When W2Ta14CsSi16N40 (Amm2) is calculated with r²SCAN, the D_calc is 7.08 g/cc, the signed distance to the hull of all other phases (positive above) is 36 meV atom⁻¹, the atomization energy per atom is 6.63 eV per atom and the D(EF) is 0.13 per eV per atom.
We ran r²SCAN on ordered In0.5Ga0.5Te (Cm) and found that its D_calc is 5.24 g/cc, its signed distance to the hull of all other phases (positive above) is 18 meV atom⁻¹ and its atomization energy per atom is 2.89 eV per atom.
When LuYO4 (Cm) is calculated with r²SCAN, the D_calc is 7.26 g/cc, the signed distance to the hull of all other phases (positive above) is 17 meV atom⁻¹ and the atomization energy per atom is 6.51 eV per atom.
When the zirconium tungsten silicide Zr2WSi2 (P4/mbm) is calculated with r²SCAN, the D_calc is 8.24 g/cc, the signed distance to the hull of all other phases (positive above) is 27 meV atom⁻¹, the atomization energy per atom is 6.51 eV per atom and the D(EF) is 0.28 per eV per atom.
When Zn2FeRuP4O14 (P-1) is calculated with r²SCAN+rVV10, the D_calc is 4.37 g/cc, the signed distance to the hull of all other phases (positive above) is 74 meV atom⁻¹ and the atomization energy per atom is 5.17 eV per atom.
We ran r²SCAN+U on Ni31GeO32 (Pm-3m) and found that its D_calc is 6.73 g/cc and its signed distance to the hull of all other phases (positive above) is 54 meV atom⁻¹.
We ran r²SCAN on L12 YPd3 (Pm-3m) and found that its D_calc is 9.87 g/cc, its signed distance to the hull of all other phases (positive above) is -109 meV atom⁻¹, its atomization energy per atom is 4.99 eV per atom and its D(EF) is 0.31 per eV per atom.
We ran r²SCAN on Cu2O3 (copper sesquioxide) (Fdd2) and found that its D_calc is 5.93 g/cc, its signed distance to the hull of all other phases (positive above) is 73 meV atom⁻¹ and its atomization energy per atom is 3.81 eV per atom.
We ran r²SCAN on Zn2Mg2LiNa3F12 (I41/acd) and found that its D_calc is 3.30 g/cc and its atomization energy per atom is 4.19 eV per atom.
When the actinium iron silicide AcFe9Si4 (P63/mmc) is calculated with r²SCAN, the D_calc is 7.30 g/cc, the signed distance to the hull of all other phases (positive above) is 12 meV atom⁻¹, the atomization energy per atom is 4.85 eV per atom and the D(EF) is 0.70 per eV per atom.
We ran r²SCAN+rVV10 on the potassium zinc indium fluoride K11Zn8InF28 (C2/m) and found that its D_calc is 3.88 g/cc, its signed distance to the hull of all other phases (positive above) is 24 meV atom⁻¹ and its atomization energy per atom is 3.90 eV per atom.
We ran r²SCAN+rVV10 on In3SbS6 (P21/m) and found that its D_calc is 4.76 g/cc, its signed distance to the hull of all other phases (positive above) is 32 meV atom⁻¹ and its atomization energy per atom is 3.55 eV per atom.